We ran r2SCANh on bismuth at the cadmium position in Mg2CdZnS4 (I-42m) (1 in 4) (remark: doubtful) and found that its calculated largest energy gap near the Fermi level is 1.307 eV, its M_tot per cell is 0.500 μ_B and its maximum atom-resolved spin moment is 0.150 μ_B.

We ran DFT-PBEsol on silver at the lithium position (site 2 of 2) in hexagonal lithium peroxide (P63/mmc) (1 in 16) and found that its substitutional energy is 5.84 eV.

We ran DFT-HSE06 on a neutral Ga vacancy (next to 5 Ga, 2 La and 5 Zn) in LaZn5Ga7 (C2) (26-atom cell) and found that its density of states N(E) averaged over approximately EF ± 0.4 eV is 0.287 states/eV per atom.

We ran DFT-HSE06 on a neutral missing strontium atom in SrY3In4 (P4/mmm) (32-atom cell) and found that its density of states N(E) averaged over approximately EF ± 0.4 eV is 0.492 states/eV per atom.

When antimony at the selenium position (4-fold site) in Rb2ThAg2Se4 (C2/m) (8.33% Sb) is calculated with DFT-PBEsol (remark: doubtful: the moment doesn't fit the electron count, so bands are partly filled on this k-mesh), the M_tot per cell is 0.634 μ_B and the maximum atom-resolved spin moment is 0.136 μ_B.

We ran DFT-r2SCAN on the (010) Ag5Cu surface (Amm2) (5.6 Å film) and found that its γ_surf is 1.10 J m⁻².

We ran DFT-r2SCAN on the (11-20) Mn2AsSb surface (P-6m2) (7.5 Å film) and found that its mean nearest-neighbour distance is 2.576 Å, its film thickness measured between the outermost atomic centers is 6.486 Å and its minimum interatomic distance is 2.516 Å.

When CdSbSe2I (C2/m) is calculated with rev-vdW-DF2, the hole effective mass (harmonic mean over directions) is 0.796 m_0.

We ran DFT-r2SCAN on the (0001) samarium oxyfluoride surface (R-3m) (6.4 Å film) and found that its calculated bandgap energy is 0.00 eV.

We ran r2SCAN+SOC on cubic Pt3Al and found that its density of states N(E) averaged over approximately EF ± 0.4 eV is 0.565 states/eV per atom.

We ran DFT-r2SCAN on a neutral missing gold atom (site 4 of 7) in Pt2Au13 (P-1) (30-atom cell) and found that its mean outward displacement of first-shell atoms from the defect site is -0.056 Å and its largest host-atom relaxation distance is 0.129 Å.

We ran DFT (LDA) on a neutral hydrogen interstitial defect in Zr4C3O (Cmmm) (32-atom cell, from the pure elements) (remark: doubtful: it includes the strain energy of another functional's geometry) and found that its E_form is 0.72 eV.

We ran r2SCAN+SOC on a neutral missing nitrogen atom (site 4 of 4) in V2W3CN4 (P3m1) (40-atom cell, from the pure elements) (remark: doubtful: it includes the strain energy of another functional's geometry) and found that its E_form is 1.77 eV.

When the (010) La3Co2Ge4 surface (C2/m) (4.2 Å film) is calculated with BEEF-vdW (remark: doubtful: it includes the strain energy of another functional's geometry), the γ_surf is 1.07 J m⁻².

When Fe substituting for Pt in IrPtCuAl (F-43m) (1 in 8) is calculated with r2SCAN+rVV10, the substitutional energy is 1.28 eV.

We ran TM on a two-dimensional crystal of Zr2TiPdTe8 (Pm) (2 layers) and found that its workfunction is 4.76 eV.

We ran SevenNet-l3i5 (machine-learned potential) on BaMnP2Se8 (P-3) and found that its elastic stiffness c44 is 6.30 GPa, its Poisson's ratio (Voigt–Reuss–Hill average) is 0.115, its vL (polycrystal) is 1.954 km/s, its polycrystalline transverse sound velocity is 1.289 km/s and its ΘD (elastic) is 140.7 K.

When copper at the tellurium position (6-fold site) in Te4O9 (R-3) (1 in 8) is calculated with r2SCAN+rVV10 (remark: doubtful: the moment doesn't fit the electron count, so bands are partly filled on this k-mesh), the M_tot per cell is 0.556 μ_B and the maximum atom-resolved spin moment is 0.048 μ_B.

When the (110) TiVRuSn surface (F-43m) (8.9 Å film) is calculated with DFT-PBEsol, the density of states N(E) averaged over approximately EF ± 0.2 eV is 0.861 states/eV per atom, the spin polarization ratio near the Fermi energy is 28.74 % and the maximum atom-resolved spin moment is 2.269 μ_B.

We ran BEEF-vdW on a neutral phosphorus-on-arsenic antisite defect (site 1 of 3) in InAl5P3As3 (P3m1) (36-atom cell) and found that its density of states N(E) averaged over approximately EF ± 0.4 eV is 0.244 states/eV per atom.

When a two-dimensional crystal of Pt2SSe3 (P21/m) (1 layer) is calculated with HSE06+D3(BJ) (remark: doubtful: this k-mesh is coarse for a metal), the EA is 4.20 eV.

We ran r2SCAN+D3(BJ) on a two-dimensional crystal of HgPtCl6 (C2/m) (1 layer) and found that its E_vac − E_VBM is 6.98 eV.

We ran r2SCAN+D3(BJ) on HfSnGe2O8 (Imm2) and found that its electron effective mass is 0.29 m_0.

When K4ThO4 (C2/m) is calculated with DFT-HSE06, the formation energy from the elements is -2.06 eV per atom.

We ran DFT-r2SCAN on the (100) LuCo2Ge2 surface (I4/mmm) (5.8 Å film) and found that its mean nearest-neighbour distance is 2.402 Å, its film thickness measured between the outermost atomic centers is 4.141 Å and its minimum interatomic distance is 2.223 Å.

When CuAg5Sn2Sb2 (Pm) is calculated with PET-OMat-S (machine-learned potential), the atomic volume is 21.4 Å³ per atom.

We ran DFT (LDA) on a neutral aluminum-on-molybdenum antisite defect in MoCuAl2 (Cmmm) (32-atom cell) and found that its density of states N(E) averaged over approximately EF ± 0.4 eV is 0.394 states/eV per atom.

We ran DFT-HSE06 on In6GaN7 (R-3) and found that its calculated largest energy gap near the Fermi level is 1.214 eV and its calculated energy separation between the highest filled and lowest empty states is 1.214 eV.

We ran DFT-r2SCAN on the (100) BaMg2AuZn surface (I4mm) (6.7 Å film) and found that its mean nearest-neighbour distance is 2.851 Å, its film thickness measured between the outermost atomic centers is 4.440 Å and its minimum interatomic distance is 2.612 Å.

When the (001) barium tungstate surface (P21/m) (7.3 Å film) is calculated with DFT-PBEsol, the E_vac − E_VBM is 6.55 eV.

We ran DD-PBE0 on iodine at the chlorine position in Cs2SnCl4Br2 (I4/mmm) (1 in 16) and found that its calculated largest energy gap near the Fermi level is 4.526 eV and its calculated energy separation between the highest filled and lowest empty states is 4.526 eV.

We ran DFT (LDA) on ZrTiSe2S2 (P2/m) (remark: doubtful: it includes the strain energy of another functional's geometry) and found that its formation energy from the elements is -1.38 eV per atom.